Simulation summary

crystal & case & functional & remark & atoms-in-molecules (AIM) charge on the Ge undergoing attack [e] & net atomic charge of the leaving O from Bader analysis [e] \\
\hline
amorphous-phase GeO2 & reaction Ge-O + H2O → Ge-OH + H-O of one molecule with one Ge-O bond, before the molecule approaches to attack Ge with 4 O neighbours, at one 1.75 Å bond chosen for a low-lying transition state, the departing O joined to 2 Ge at 126° to the bond & r2SCAN+rVV10 & a learned potential made the glass & 2.51 & -1.24 \\